Calculated properties

- SrGe3Se4 (space group Pm): r2SCAN and r2SCAN+rVV10 highest infrared-active longitudinal optical mode frequency 254 cm^-1
- beta-ZrNCl, T = 300 K: r2SCAN+rVV10 median velocity of phonons carrying heat along the best-conducting direction 3.0 km/s, median lifetime of heat-carrying phonons along the direction of highest thermal conductivity 11 ps